GGA-PBEsol run on orthorhombic Sr2MgAu4In3 (C222), substitutional Pt on the Au site (PtAu) (site 1 of 3), 1 out of 12 finished: substitutional energy = -0.27 eV
HSE06 hybrid DFT run on trigonal Sc3AgIn2 (P-3m1), substitutional Au on the Ag site (AuAg), 1 out of 6 finished: substitutional energy = -0.93 eV
r2SCAN meta-GGA run on monoclinic PbHgZnS3 (C2) finished: mass per unit volume = 6.777 g cm⁻³, average nearest-neighbor distance ⟨d_NN⟩ = 2.486 Å, lattice constant a = 20.12 Å, lattice parameter b = 4.473 Å, lattice parameter c = 6.529 Å, conventional-cell β = 108.2 deg
r2SCAN+rVV10 run on tetragonal Sr2PdGa10 (I4/mmm), (101)-oriented surface, film 8.6 angstroms in thickness finished: theoretical energy gap = 0.00 eV
HSE06 hybrid DFT run on orthorhombic KZrF5 (Immm), (001)-oriented surface, film 9.1 angstroms in thickness finished: electron affinity (EA) = 2.76 eV
SG4 run on Ta4W3Mo4 (C2/m) finished: density of electronic states g(E) within roughly 0.4 eV on either side of the Fermi level = 0.550 states/eV per atom
GGA-PBEsol run on tetragonal YScAgCu (P4mm), neutral Y on the Sc site (YSc), 32-atom supercell finished: density of electronic states g(E) within roughly 0.4 eV on either side of the Fermi level = 0.819 states/eV per atom
r2SCAN meta-GGA run on SrNi5P2 (Immm) finished: lattice constant a = 3.680 Å, lattice parameter b = 6.444 Å, lattice parameter c = 9.169 Å, mass per unit volume = 6.767 g cm⁻³, average nearest-neighbor distance ⟨d_NN⟩ = 2.302 Å, closest atom–atom distance = 2.164 Å
r2SCAN+D3(BJ) run on monoclinic potassium cyanamide (C2/m), (100)-oriented surface, film 5.4 angstroms in thickness finished: surface energy γ = 0.35 J m⁻²
r2SCAN+D3(BJ) run on monoclinic ordered Hf0.5Ti0.5Te2 (P2/m), substitutional Ta on the Hf site (TaHf), 1 out of 4 finished: substitutional energy = 1.84 eV
GGA-PBEsol run on tetragonal TiV2N (P4/nmm), (100)-oriented surface, film 6.0 angstroms in thickness finished: vacuum work function = 3.65 eV
r2SCAN meta-GGA run on Li7TaO6 (R3), Pt substituting for Li (site 1 of 3), 1 in 28 finished: net spin magnetic moment per cell = 1 μB, maximum local spin moment = 0.560 μB
r2SCAN meta-GGA run on tetragonal FeCo4Al3 (P4/mmm), neutral vacancy on the Fe sublattice (VFe), 32-atom supercell, elemental reference states finished: formation energy E_f = 3.42 eV
r2SCAN+rVV10 run on tetragonal NbRuNiAl (I-4m2), (100)-oriented surface, film 4.0 angstroms in thickness finished: theoretical energy gap = 0.00 eV
BEEF-vdW run on hexagonal LaScNi4 (P6/mmm) finished: volume per atom = 17.3 Å³/atom
HSE06 hybrid DFT run on cubic SnPtGe (F-43m), substitutional As on the Ge site (AsGe), 1 out of 8 finished: density of electronic states g(E) within roughly 0.4 eV on either side of the Fermi level = 0.355 states/eV per atom
HSE06 hybrid DFT run on HfPd2Ag (P4/mmm) finished: density of electronic states g(E) within roughly 0.4 eV on either side of the Fermi level = 0.270 states/eV per atom
HSE06 hybrid DFT run on RbGeF2Cl (P21/m), (010) surface, 15.0 Å film finished: theoretical smallest direct gap = 4.690 eV
GGA-PBEsol run on tetragonal Sc3Ir2Cu (P4/mmm) (remark: without LO-TO splitting) finished: maximum zone-center phonon frequency (no LO-TO splitting) = 321 cm⁻¹
EAM (force field) run on tetragonal FePd2Au (P4/mmm) (remark: without LO-TO splitting) finished: maximum zone-center phonon frequency (no LO-TO splitting) = 228 cm⁻¹
vdW-DF3-opt1 run on cubic SrTl3 (Pm-3m), (111)-oriented surface, film 11.3 angstroms in thickness (remark: doubtful: the cells may differ in a second way, such as a distortion that only some of them made, so their differences needn't come from the stated change) finished: density of electronic states g(E) within roughly 0.2 eV on either side of the Fermi level = 0.836 states/eV per atom
WC run on ZrTiTa2Si8 (C2), V substituting for Ta, 1 in 6 (remark: doubtful: it includes the strain energy of another functional's geometry) finished: substitutional energy = 0.14 eV
BLYP run on tetragonal ZrRhCuSi2 (I-4m2), (100)-oriented surface, film 7.5 angstroms in thickness finished: density of electronic states g(E) within roughly 0.2 eV on either side of the Fermi level = 0.735 states/eV per atom
PBEsol+SOC run on trigonal NiTcBr6 (P-31m) finished: max. abs. orbital moment on a single atom = 0.056 μB